Computed values

reaction Ru(acac)3* → Ru(acac)2* + acac* on Ru(0001) precovered with 1.3 acac per nm², 1.59 nm² cell, acac: acetylacetonate / rev-vdW-DF2 (remark: the barrier may be too high, as the path starts above the reactants' lowest state; DFT didn't follow the whole path) / Ru–O distance in the transition state, breaking bond 2.08 Å / absolute value of the transition-state imaginary frequency, frozen slab 60 1/cm / Bader charge on the adsorbate in the transition state (net) -1.35 e / zero-point energy contribution to the forward activation barrier 0.05 eV